DFT results

* magnesium vanadium oxide MgV2O5 (space group Cmcm, orthorhombic): r2SCAN+U fully quasiharmonic direction-averaged coefficient of linear thermal expansion at 300 K (r²SCAN+U) 4.7 10⁻⁶/K, absolute ratio of negative- to positive-Grüneisen mode contributions to thermal expansion at 300 K, calculated with r²SCAN+U 20 %